Computed values

Task: estimate the RPBE//rev-vdW-DF2 result for the reaction Ru(dmbd)(CO)3* → Ru(CH3C(CH)C(CH2)CH3)(CO)3* + H* on Al/Ru-terminated RuAl(110) (dmbd: 2,3-dimethylbutadiene).
Answer: forward barrier E_a,fwd, referenced to the adsorbed reactant 0.31 eV and E_TS relative to the gas-phase reactant -0.11 eV

Q: What does ωB97M-V//ωB97X-D3(BJ) give for the gas-phase dissociation CrCp(CO)(NO) → CrCp(NO) + CO (remark: not checked against measurements; spin-contaminated; a ground state's spin is unsure)?
A: The ΔE_diss(0 K) is 1.21 eV.

Q: What does HSE06 hybrid DFT give for a Ga atom occupying a Si lattice site adjacent to a Mg atom occupying a Si lattice site in low quartz (O2Si) (in its lowest form at each charge) (remark: the pair may not be bound; the supercell may bias an open shell's anisotropy; not checked against measurements)?
A: The strain derivative of the defect formation energy, dE_f/dε, for biaxial tension in the (001) plane, q = -2, E_F at the VBM is -115 meV/%, the minimum ∂E_form/∂ε over orientations, uniaxial tension along [100] with lateral relaxation, charge state -2, Fermi level at E_v is -79 meV/% and the max ∂E_form/∂ε for [100] uniaxial stress, tension positive, maximum taken over orientations, charge state q = -2, ε_F = VBM is -25 meV/%.

Q: What does GGA-PBEsol give for the band of the Si-O stretch of O bonded to three La and Si (mixed with the symmetric N-C stretch of CH3 bonded to N; the higher in wavenumber of 2 such; one mode per cell) at the reacting site after the step SiMe3(NMe2) → SiMe3* + NMe2* on bare hexagonal La2O3(0001) (1.2 nm² cell) (remark: not checked against measurements; the product may have lower forms; rough, from few k-points)?
A: The infrared intensity per cell, sum of the two in-plane polarizations is 10 km/mol.

Task: estimate the rev-vdW-DF2 result for the H2O adsorbate on Rh(111) precovered with acetylacetonate (acac) at an areal density of 1.9 nm⁻² (1.57 nm² cell, acac: acetylacetonate).
Answer: d(O_ads–Rh_surf), shortest 2.23 angstrom and r_max(O–H), adsorbate-internal bonds 1.02 angstrom

Q: What does rev-vdW-DF2 give for the band of the antisymmetric Pt-C stretch of CH3 bonded to Pt (one mode per cell) at the reacting site after the step Pt(MeCp)Me3 → C9H15Pt* + H* (Pt(MeCp)Me3 dissociates at a C-H bond of the ring's methyl) on Ir(111), with a quarter layer of O in fcc hollows (2×2) (1.0 nm² cell) (remark: not checked against measurements; the product may have lower forms)?
A: The infrared intensity per cell for polarization perpendicular to the surface is 0.1 km/mol.

Q: What does PBE0-D3(BJ)//ωB97X-D3(BJ) give for the gas-phase dissociative electron attachment e⁻ + YH(OiPr)2 → YH(OiPr) + OiPr⁻ (remark: not checked against measurements)?
A: The 0 K thermochemical threshold energy is 3.14 eV.

Q: What does rev-vdW-DF2 give for Cu(cod) adsorbed on Al/Cu-terminated θ-CuAl2(101) (cod: 1,5-cyclooctadiene)?
A: The d(Cu_ads–Al_surf), shortest is 2.51 angstrom, the shortest Cu-Cu bond length at the adsorbate/surface interface is 2.55 angstrom, the r_max(Cu–C), adsorbate-internal bonds is 2.35 angstrom and the longest C-C bond length in the adsorbate is 1.54 angstrom.

Q: What does r2SCAN meta-GGA give for the H-S pair (interstitial H and S on Mo's site) in Mo (space group Im-3m) (108-site supercell)?
A: The H–S distance in the lowest-energy configuration found is 2.18 angstrom.

Task: estimate the r2SCAN meta-GGA result for a silicon dangling bond back-bonded to three nitrogen atoms near the interface of Si3N4 with the (1-100) surface of GaN (4.5 Å into the amorphous Si3N4 from interface 1, total charge 0, reaction: Si• + H2 → Si-H + H) (remark: one path at one site in one model; not checked against measurements).
Answer: ΔE_rxn (separated reactants → separated products) 0.82 eV

Q: What does r2SCAN ΔSCF on r2SCAN+rVV10 geometries give for an O atom (bonded to 2 H, and to Co of the surface) of intact adsorbed H2O on clean Co(0001) (coverage 1.19 per nm²) (remark: not checked against measurements)?
A: The XPS chemical shift of O 1s vs. O bonded to 2 H in H2O(g) (adsorbate-free surface work function added) is -1.62 eV, the initial-state O 1s binding energy shift (vs. O bound to 2 H in gaseous H2O, work function of the adsorbate-free surface added) is 2.20 eV and the final-state (FS) term of the O 1s CLS (ref. O bound to 2 H in H2O gas, adsorbate-free surface WF added) is -3.82 eV.

Q: What does r2SCAN+rVV10 give for the reaction AlBr2* + F* → Al vacancy + AlFBr2(g) at a top Al atom (originally bonded to 5 F) on (11-20)-oriented α-AlF3 (1.39 nm² cell) (remark: not checked against measurements; a state may be metastable)?
A: The energy required for desorption of the etch product is 3.66 eV.

Q: What does LAK on r2SCAN geometries give for an In atom (with a share of the trapped electrons; neighbours O at 2.12, 2.16, 2.24 and 2.29 Å; nearest metal In at 3.07 Å; 1.69 Å from the defect) at an O vacancy (charge 0; the missing O was bonded to 4 In; nearest metals In at 1.7 Å, In at 1.9 Å, In at 2.3 Å, In at 2.4 Å and Ga at 3.5 Å) in amorphous In-Ga oxide (In:Ga = 2:1) (remark: such values missed their lab check, which had only other elements; a learned potential made the glass; it may ionize in a larger cell)?
A: The nuclear quadrupole interaction constant C_Q(¹¹⁵In) is 173 MHz and the electric field gradient asymmetry parameter is 0.71.

Q: What does harmonic transition-state theory on RPBE//rev-vdW-DF2 give for the reaction SiCl4* → SiCl3* + Cl* on Si-terminated IrSi(011) (axes b < a < c) precovered with 7.6 Si per nm² (1.57 nm² cell) (remark: the saddle is mainly another motion than the bond's breaking; may be too fast, as any rise to the separated fragments isn't counted; the reactant is unbound in this method, so this means little)?
A: The log10 of the rate constant of the forward reaction in s⁻¹ at 200 °C is 4.6, the log10 of the rate constant of the forward reaction in s⁻¹ at 300 °C is 5.9 and the log10 of the rate constant of the forward reaction in s⁻¹ at 400 °C is 6.8.

Task: estimate the PBEsol on rescaled r2SCAN geometries result for helium trapped by the ruthenium vacancy in RuSi (space group Pm-3m, #221) (He next to 8 Si and 6 Ru) (remark: not checked against measurements).
Answer: binding energy of interstitial helium to the vacancy excluding ZPE (positive for attraction) 4.35 eV and He–vacancy binding energy (relative to interstitial He, positive for attraction, with r2SCAN ZPE correction) 4.37 eV

Task: estimate the ωB97M-V/SMD//B3LYP-D4 result for the aqueous oxidation of the Ge-H bond of GeH3-H by peracetic acid with HF (3 further explicit waters, etchant at 1 mol/L, its parts already together, one-step oxidation) (remark: this method missed its lab check; probably too high, as this functional overestimates saddles with a long O-O bond).
Answer: electronic energy of the transition state relative to the separated reactants (Ge-O forms, H-O forms, Ge-H breaks, O-O breaks and H transfer) 102.3 kJ/mol

Q: What does rev-vdW-DF2 give for the reaction [CH3][N]1[SiH]2[N]([CH3])[C]12[CH3]* → cyclo[C(CH3)N(CH3)SiHN(CH3)]* on Ni/Si-terminated NiSi(010) (axes b < a < c) (remark: it probably has a faster way to split; an earlier saddle may be higher; further bonds break past the saddle)?
A: The Si-C separation at the saddle point for the dissociating bond is 2.72 angstrom, the magnitude of the TS imaginary frequency with the slab atoms held fixed is 149 cm⁻¹, the net charge on the adsorbate at the saddle point (Bader partitioning) is -1.00 e and the ZPVE correction to the forward barrier height is -0.01 eV.

Q: What does RPBE at r2SCAN's lattice give for Mg on Si's site next to Si on C's site in 4H-SiC (space group P63mc) (4H polytype, charge +4, Cs symmetry) (remark: further local modes may be missing)?
A: The ⟨d(Si–C)⟩ over 3 C neighbors of the defect Si is 1.847 angstrom.

Task: estimate the ωB97M-V with measured sublimation enthalpies and rev-vdW-DF2's formation energy of the solid result for the reaction TiBr4(g) + 4 SiH3CH3(g) → TiSi2(s) + 2 SiBr2(g) + 4 H2(g) + 4 CH4(g) (remark: this method missed its lab check).
Answer: 298 K reaction enthalpy 0.73 eV

Q: What does r2SCAN+rVV10 give for the removal of one surface atom as AgH(g) on initially bare Ag(111), after adsorbing 20.8 H per nm² (0.86 nm² cell) (remark: not checked against measurements; a rebuilt layer, which a real surface needn't reach; an upper bound)?
A: The ΔE_removal at the most favorable site found, with any ligands drawn from the surface is 3.04 eV.

Task: estimate the r2SCAN meta-GGA result for diffusion of the S_{O}-V_{O} complex in wurtzite OZn (space group P63mc, #186) (path: the lowest for long-range travel within one plane, charge +2) (remark: not checked against measurements).
Answer: E_m 1.49 eV

Q: What does rev-vdW-DF2//r2SCAN+rVV10 give for the reaction Ga* + 3 F* + 2 HCOOH(g) → Ga vacancy + GaF(HCOO)2(g) + 2 HF(g) at a top Ga atom (originally bonded to 5 F) on GaF3 in the amorphous phase (1.39 nm² cell) (remark: r2SCAN+rVV10 missed its lab check on which materials etch; one site of one small amorphous model)?
A: The overall reaction energy, normalised to the number of atoms removed is 1.99 eV.

Q: What does r2SCAN+rVV10 give for the Mo(110)/double-layer graphene coincidence interface containing Al (one solute atom per 1.12 nm², matched at 16:22 surface cells, rotated by 6.2°, graphene strained by -0.1% and -2.6%) (remark: the same calculation in r2SCAN missed its lab check; an idealized interface, with no sites tried inside the graphene)?
A: The ΔW_sep per solute atom (Rice-Wang), solute on the Mo fracture surface, negative for embrittlement is -0.27 eV and the ΔW_sep (solute on the Mo fracture surface) is -0.04 J/m².

Task: estimate the r2SCAN+rVV10 result for C2H6 adsorption on OH- and H-covered Ge(100)-2×1, one OH and one H per dimer, all OH on the same side of the row (coverage 0.78 per nm², intact).
Answer: Bader net charge on the adsorbed molecule or its fragments -0.01 e and adsorption-induced vacuum level shift -0.05 eV

Task: estimate the r2SCAN meta-GGA result for a Mn atom occupying a Pb lattice site in O6Pb2TiZr (space group R3m, #160) (on the 3a site with 9 O neighbours at a mean 2.77 Å) (remark: this charge state isn't settled).
Answer: distance between Mn and its nearest neighbor O in the +4 charge state 1.56 angstrom, displacement of Mn from the lattice site in charge state +4 1.04 angstrom, distance between Mn and its nearest neighbor O in the +1 charge state 1.88 angstrom, displacement of Mn from the lattice site in charge state +1 1.37 angstrom, distance between Mn and its nearest neighbor O in the 0 charge state 2.10 angstrom and displacement of Mn from the lattice site in charge state 0 0.89 angstrom

Q: What does ωB97M-V//ωB97X-D3(BJ) give for gaseous Cr(CO)4(NH3) (name: amminetetracarbonylchromium)?
A: The energy of the relaxed anion relative to the anion at the neutral geometry is -0.18 eV.

Task: estimate the r2SCAN+rVV10 result for one C atom on free-standing pristine monolayer 1H-WSe2 (remark: not checked against measurements).
Answer: further energy gain over its best ordinary site (at a site where it displaces an atom of the sheet, at coarser settings) 0.50 eV

Q: What does r2SCAN+rVV10 give for a substrate-free HfO2 film with a thickness of 6 cation layers, cut parallel to the (010) plane of the polar Pca21 crystal (polar axis c, 2×1 cell, bare, doped with 1 Al for Hf and 1 interstitial H per 53 Å² cell, dopants in the second cation layer at the face with the higher vacuum level before doping) (remark: not checked against measurements)?
A: The Al dopant formation energy with α-Al2O3 and H2O as sources and monoclinic HfO2 as sink is -0.555 eV per Al and the vacuum-level offset relative to its undoped value (high-E_vac face minus low-E_vac face, labelled prior to doping) is -0.35 eV.

Task: estimate the r2SCAN+rVV10 result for the reaction O-Zr(NEtMe)3* + H2O → O-Zr(NEtMe)2(OH)* + HNEtMe (co-reactant's ligand exchange; following O-H* + Zr(NEtMe)4 → O-Zr(NEtMe)3* + HNEtMe; the grafted Zr is bonded to one O and one OH of the surface) on amorphous Ta2O5 with a surface OH concentration of 4.7 per nm² (1.27 nm² cell) (remark: one patch of a glass that a learned potential made; other bonds change too).
Answer: new Zr-O bond length in the product 2.03 angstrom and new H-O bond length in the product 1.00 angstrom

Q: What does LAK on r2SCAN geometries give for a Zn atom (bonded to 5 O; to 4 O without the defect; 3.10 Å from the defect) at interstitial H (charge -1; as a hydroxyl; nearest metals Ga at 2.2 Å, Ga at 2.2 Å, Zn at 2.4 Å, Ga at 2.9 Å and Ga at 3.1 Å) in amorphous Ga-Zn mixed oxide with a molar Ga-to-Zn ratio of 2:1 (remark: such values missed their lab check; a learned potential made the glass; metals trap two of the electrons)?
A: The nuclear quadrupole coupling constant C_Q of ⁶⁷Zn is 22.0 MHz.

Task: estimate the RPBE ΔSCF on r2SCAN+rVV10 geometries result for a Cl atom (bonded to Ge, and to Ti of the surface; one of 4 alike) of intact adsorbed GeCl4 on clean TiN(100) (coverage 0.86 per nm²) (remark: its lab check passed, but had no case like this; partly dissociated, with a bond stretched by over 18%).
Answer: binding energy of the Cl 2p3/2 photoemission line (zero at the Fermi level, calibrated using one measured line) 198.82 eV

Q: What does r2SCAN+rVV10 give for the etch step SF6(g) → F (on 2 Zr) + SF5 (on 1 O and 1 Zr) (SF6 breaking its S-F bond) on bare monoclinic ZrO2(001) (1.07 nm² cell) (remark: the surface is metastable, as it has a lower form)?
A: The Bader charge of the reacting Zr atom in the activated complex is 2.67 e, the Bader charge of the reacting O atom in the activated complex is -1.00 e, the Bader charge of the reacting S atom in the activated complex is 3.49 e and the Bader charge of the reacting F atom in the activated complex is -0.71 e.